Simulation summary

According to r²SCAN+rVV10, the (100) surface plane of hafnium zirconium germanide (HfZr2Ge2) (space group #127) has an E_vac − EF of 3.77 eV.

At the DFT (r2SCAN) level, a (111)-oriented L12 PdCu3 surface (space group #221) shows an E_vac − EF of 4.78 eV.

At the DFT (r2SCAN) level, the (102) surface plane of strontium copper silicide (SrCu6Si2) (space group #123) shows an E_vac − EF of 3.89 eV.

At the DFT (r2SCAN) level, the (100) surface of MoGe2 (space group Pnma) shows an E_vac − EF of 4.85 eV.

According to DFT (r2SCAN), the (100) surface plane of iron gallium silicide (Fe5Ga2Si) (space group #12) has an E_vac − EF of 4.13 eV.

According to DFT (r2SCAN), the (121) surface plane of lanthanum palladium phosphide (LaPd5P2) (space group #71) has an E_vac − EF of 4.22 eV.

At the DFT (r2SCAN) level, the (130) surface plane of calcium titanium oxide (CaTi2O4) (space group #63) shows an E_vac − EF of 1.61 eV.

According to r²SCAN+rVV10, a (10-10)-oriented Sc3GeN2 surface (space group #194) has an E_vac − EF of 3.01 eV.

At the DFT (r2SCAN) level, a (10-1)-oriented Sc6Sb5Se surface (space group #12) shows an E_vac − EF of 3.96 eV.

At the DFT (PBEsol) level, the (021) surface plane of W-Ni compound WNi3 (space group #59) (nonmagnetic calculation) shows an E_vac − EF of 5.04 eV.

At the DFT (r2SCAN) level, the (411) surface plane of Cu-Au compound Cu4Au5 (space group #139) shows an E_vac − EF of 4.92 eV.

At the r²SCAN+rVV10 level, the (20-25) surface plane of palladium phosphide (Pd15P2) (space group #148) shows an E_vac − EF of 5.08 eV.

At the DFT (r2SCAN) level, the (101) surface plane of Ca-Pt-Ga compound Ca2Pt2Ga (space group #15) shows an E_vac − EF of 3.40 eV.

At the r²SCAN+rVV10 level, a (10-17)-oriented Sc2PTe surface (space group #166) shows an E_vac − EF of 3.93 eV.

At the DFT (r2SCAN) level, the (113) surface plane of Ce-Rh-Zn compound CeRhZn2 (space group #63) shows an E_vac − EF of 3.55 eV.

According to DFT (r2SCAN), the (001) surface of LaPd2Ga (space group Pnma) has an E_vac − EF of 3.25 eV.

At the DFT (r2SCAN) level, the (112) surface plane of iron aluminum germanide (Fe6AlGe) (space group #123) shows an E_vac − EF of 4.68 eV.

At the DFT (r2SCAN) level, a (11-22)-oriented hexagonal yttrium disilicide surface shows an E_vac − EF of 3.85 eV. Experimentally, YSi2 (phase not stated) has a work function of 3.48 eV (thermionic emission).

At the DFT (r2SCAN) level, the (105) surface of NbBe4 (space group I4/mmm) shows an E_vac − EF of 4.04 eV.

According to r²SCAN+rVV10, a (001)-oriented NpAsTe surface (space group #11) has an E_vac − EF of 5.22 eV.

At the DFT (r2SCAN) level, the (10-1) surface of Sc5C (space group C2/m) shows an E_vac − EF of 3.44 eV.

According to DFT (r2SCAN), the (110) surface of antiperovskite La3AlN (space group Pm-3m) has an E_vac − EF of 2.15 eV.

According to DFT (r2SCAN), the (100) surface of MnCo4Ga5 (space group P4/mmm) has an E_vac − EF of 4.11 eV.

At the r²SCAN+rVV10 level, the (001) surface plane of Er-Fe-Ru compound ErFeRu (space group #74) shows an E_vac − EF of 3.54 eV.

At the r²SCAN+rVV10 level, a (100)-oriented rock-salt zirconium(IV) carbide surface (space group #225) shows an E_vac − EF of 4.12 eV. Experiment gives ZrC (Fm-3m) a work function of 3.8 eV.

According to DFT (r2SCAN), the (10-14) surface plane of calcium scandium oxide (CaSc2O) (space group #166) has an E_vac − EF of 3.09 eV.

According to RPBE, a (001)-oriented NiGeSb surface (space group #14) (nonmagnetic calculation) has an E_vac − EF of 4.31 eV.

According to DFT (r2SCAN), the (111) surface plane of Hf-Zr-Ir compound HfZrIr (space group #69) has an E_vac − EF of 3.79 eV.

According to DFT (r2SCAN), the (111) surface of SmTiPt6 (space group P4/mmm) has an E_vac − EF of 4.27 eV.

According to DFT (r2SCAN), the (102) surface plane of potassium copper selenide (KCu4Se3) (space group #123) has an E_vac − EF of 4.57 eV.

At the RPBE level, the (210) surface of CuGa (space group Pnma) shows an E_vac − EF of 4.20 eV.

According to r²SCAN+rVV10, the (100) surface plane of lanthanum platinum iodide (La3PtI3) (space group #214) has an E_vac − EF of 2.96 eV.